Simulation summary

Calculations on CsCl-type DySb with r2SCAN+rVV10 yield a DOS at the Fermi level of 0.48 per eV per atom.